First-principles data

DFT (r2SCAN) predicts that Ta at the [1-10] Σ11 (113) symmetric tilt grain boundary in bcc Mo (one solute atom per 0.99 nm²) (remark: not checked against measurements) has a free surface segregation energy E_seg (bulk Mo substitutional reference, as-cleaved solute site, exothermic negative) of 0.19 eV.
DFT (r2SCAN) predicts that Ni-segregated Mo(001)/TiN(001) coincidence interface (one solute atom per 0.79 nm², matched at 8:9 surface cells, rotated by 45°, TiN strained by -0.7% and -0.7%) (remark: not checked against measurements; an idealized interface, with no sites tried inside the TiN) has a ΔE_seg^s, bulk Mo substitutional site → Mo fracture surface (negative if segregation is favored) of -1.50 eV.